Calculated properties

crystal, symmetry, system, method, result
Sc3InGa2N6 (scandium indium gallium nitride), "Pm, monoclinic", "carbon replacing nitrogen (next to 3 Ga and 3 Sc), 1 out of 12", r2SCAN, cell length a 4.534 Å; b 4.477 Å; c lattice constant 6.976 Å; avg. dopant–NN distance (6 neighbors) 2.239 Å; volumetric strain based on volume per atom 1.237 %
NiAs-type AlP, "P63/mmc, hexagonal", -, r2SCAN, cell length a 3.597 Å; c lattice constant 5.707 Å